According to r2SCAN with semicore states, a Ga atom (bonded to 4 O at 1.81 to 1.90 Å) (the highest in coupling of 3 such) in amorphous Ga-Zn-O with Ga:Zn = 1:1 (no defects, quench #3) (remark: such values missed their lab check; a learned potential made the glass) has a ⁷¹Ga quadrupole coupling C_Q (eQV_zz/h) of 25.3 MHz.

At the PBEsol ΔSCF on HSE06 geometries level, a Hf atom (bonded to 6 O at 1.99 to 2.59 Å and 1 H at 2.03 Å; bonded to the added H; 0.8 Å into the orthorhombic Hf0.5Zr0.5O2 from the interface) at an O vacancy with added 2 H (charge +2; at the interface) in a stack of amorphous SiO$_2$ with an orthorhombic Hf$_{0.5}$Zr$_{0.5}$O$_2$(100) overlayer (remark: atoms' shifts narrowly missed their lab check; one small model of the interface; the alloy is an ordered stand-in; the frozen core made Hf's shifts 21% too large in test molecules) shows a Hf 4f core-level shift vs. the average line in pristine orthorhombic Hf$_{0.5}$Zr$_{0.5}$O$_2$ of 0.56 eV, an initial-state ΔE$_B$ of Hf 4f relative to the mean line in orthorhombic Hf$_{0.5}$Zr$_{0.5}$O$_2$ without the defect of 0.48 eV and a total minus initial-state Hf 4f binding-energy shift, both referenced to the average inside orthorhombic Hf$_{0.5}$Zr$_{0.5}$O$_2$ without the defect of 0.08 eV.

At the r2SCAN level, an O atom (bonded to 1 In and 2 Ga; 3.74 Å from the defect) at an O vacancy holding one H (charge +1; as H on metal; the missing O was bonded to 1 In and 2 Ga; nearest metals Ga at 1.9 Å, In at 2.3 Å, Ga at 2.8 Å, In at 3.5 Å and In at 3.6 Å) in amorphous In-Ga oxide (In:Ga = 1:1) (remark: such values missed their lab check; a learned potential made the glass) shows an oxygen-17 quadrupolar coupling C_Q of 4.07 MHz and an EFG asymmetry parameter η of 0.26.

At the r2SCAN+rVV10 level, the ligand transfer F* + AlCl(CH3)2 → Cl* + AlF(CH3)2, which hands Cl to a top Hf atom (originally bonded to 5 F and 3 O; already with 1 Cl in place of as many F) on m-HfO$_2$($\bar{1}$11) fluorinated to 18.3 F per nm² (1.31 nm² slab cell) (remark: not checked against measurements; the starting surface has a lower form; the surface is metastable, as it has a lower form) shows an energy of the most stable bound state found, relative to the separated reactants of -1.92 eV.

At the transition-state theory with Eckart tunneling on ωB97M-V//ωB97X-D3(BJ) level, the gas-phase reaction MoO$_2$F$_2$ + CH$_3$CH(CH$_3$)OH → MoO$_2$(CH$_3$CH(CH$_3$)O)F + HF (remark: this method missed its lab check on rates) shows a log10(k$_∞$/k$_{coll}$) at 100 °C of -6.3, a log10(k$_∞$/k$_{coll}$) at 200 °C of -6.3, a log10(k$_∞$/k$_{coll}$) at 300 °C of -6.3 and a log10(k$_∞$/k$_{coll}$) at 400 °C of -6.3.

At the r2SCAN level, a near-interface H interstitial at HfO$_2$ on GaAs(110) (1.7 Å into the amorphous HfO2 from interface 2, the lower (110) face of GaAs against HfO2, bonded to 1 O at charge +1, bonded to 1 Ga + 1 Hf at charge -1) (remark: one site in one model; the H stays a proton, with its electrons on the stack's own atoms; its depth differs with its charge; the same calculation in HSE06 missed its lab check) shows an effective U for charge state 0 of -1.37 eV.

According to rev-vdW-DF2, the band of the antisymmetric deformation of CH3 bonded to Ga (4 modes per cell) at the reacting site after the step GaMe3 → GaMe2* + Me* on pristine Ru(0001) slab (1.0 nm² per periodic cell) (remark: such values missed their lab check in r2SCAN+rVV10; the product may have lower forms) has a mean harmonic wavenumber weighted by IR intensity of 1380 cm⁻¹.

At the harmonic transition-state theory on r2SCAN+rVV10//rev-vdW-DF2 level, the surface reaction Rh(acac)(CO)$_2$* -> Rh(acac)(CO)* + CO* on the (111) surface of Rh precovered with 5.1 C$_2$H$_5$ per nm² (1.57 nm² cell, acac: acetylacetonate) (remark: the same calculation in rev-vdW-DF2 missed its lab check on clean surfaces' barriers; the slab's lower magnetic state isn't used; may be too fast, as any rise to the separated fragments isn't counted) shows a log10 of the rate constant of the forward reaction in s⁻¹ at 200 °C of 10.1, a log10 of the rate constant of the forward reaction in s⁻¹ at 300 °C of 10.6, a log10 of the rate constant of the forward reaction in s⁻¹ at 400 °C of 11.0 and a log10 of the reactive uptake coefficient at 300 °C, excluding site blocking by the layer of 0.0.

According to r2SCAN+rVV10, Au(111) + 20.6 Cl/nm² (adsorbed on the bare surface) (0.87 nm² slab cell) (remark: a lower structure may exist; a rebuilt layer, which a real surface needn't reach) has a broken back-bond count per simulation cell of 32.

At the B2GP-PLYP-D3(BJ)//ωB97X-D3(BJ) level, the free-molecule process MoCl$_5$(thf) + e⁻ → MoCl$_4$(thf)⁺ + Cl⁻ + e⁻ (thf: tetrahydrofuran) (remark: not checked against measurements) shows a thermochemical threshold E$_{th}$(0 K) of 6.27 eV.

At the HSE06 level, antisite boron on the nitrogen sublattice complexed with a magnesium-for-boron substitution (B$_{N}$–Mg$_{B}$) in hexagonal BN (at the measured lattice, charge +2, spin 1/2, about Cs symmetry, nucleus: B with 3 N at 1.43 to 1.48 Å, 2.52 Å from the atom with the most spin, mean of 2 alike) (remark: in a test radical the isotropic part was over 25% off the all-electron value) shows an isotropic hyperfine parameter a for ¹¹B of 16.6 MHz and a ¹¹B anisotropic hyperfine constant b (A∥ = a + 2b) of 1.57 MHz.

At the r2SCAN-D4//ωB97X-D3(BJ) level, an intermediate of the gas-phase reaction Ru(EtCp)(dmpd) + Si(NH2)4 → Ru(dmpd)(NH2) + Si(NH2)3(cyclo[C(CH2CH3)CHCHCHCH]) (singlet, with both the old and the new bonds; second reactant: a molecular model of an amino group; surface modeled: silicon nitride; dmpd: 2,4-dimethylpentadienyl) (remark: not checked against measurements) shows an enthalpy change from the free reactants at 298 K of 145.3 kJ mol⁻¹.

At the r2SCAN on r2SCAN+rVV10 geometries level, the reaction Si-O + H2S → Si-SH + H-O of one molecule with one Si-O bond in organosilicate glass (SiCOH) with one methyl group to three Si (modelled as Si30C10O55H30) (mean over 3 typical bonds) (remark: barely checked against measurements; the glass is a bond-switching model; probably about 0.2 eV too low, to judge by coupled cluster on molecules; at some sites the attacked bond doesn't fully break) shows a TS energy (relative to the isolated molecule and bare glass) of 2.36 eV and an E$_{TS}$ − E(lowest state of the molecule beside the bond) of 2.38 eV.

At the LAK on r2SCAN geometries level, GaAlAs$_2$ (P-4m2) doped with magnesium to 3.4×10²⁰ cm⁻³ (3.12% of the gallium sites) (ordered alloy supercell, periodic charge-neutral doping, pristine r2SCAN lattice constants, SOC not included) (remark: not checked against measurements) shows a free-hole density normalized to the dopant density (p/N$_{dop}$) of 1.

At the harmonic transition-state theory on rev-vdW-DF2 level, the reaction HI* → H* + I* on Ir(111) precovered with 1.9 (Cp) per nm² (slab cell with a surface area of 1.61 nm²) (remark: this method missed its lab check on clean surfaces' barriers; the layer rearranges into a lower form than its reference; the layer has a lower arrangement that the search missed; counts from the reactant's rearranged layer; the top may be too high, as its layer is in a higher form than the reactant's; the saddle is mainly another motion than the bond's breaking) shows a log10 of the rate constant of the forward reaction in s⁻¹ at 200 °C of 10.6, a log10 of the rate constant of the forward reaction in s⁻¹ at 300 °C of 10.9 and a log10 of the rate constant of the forward reaction in s⁻¹ at 400 °C of 11.1.

According to r2SCAN, an O atom (bonded to 2 In and 1 Zn; 3.72 Å from the defect) at interstitial H (charge -1; as a hydroxyl; nearest metals Zn at 2.5 Å, Zn at 2.6 Å, Zn at 2.6 Å, In at 2.7 Å and In at 2.8 Å) in amorphous In-Zn-O with In:Zn = 2:1 (remark: not checked against measurements; a learned potential made the glass; it may ionize in a larger cell; metals trap two of the electrons, and in HSE06 such forms are almost never as stable as charge +1; without the cell's charged background, about 0.2 eV higher per unit of positive charge; with the core hole its sign may differ) has a ΔE$_B$(O 1s, initial state) with respect to the pristine-film O average of -0.35 eV and a change in the atom's initial-state O 1s binding energy on introducing the defect of -0.04 eV.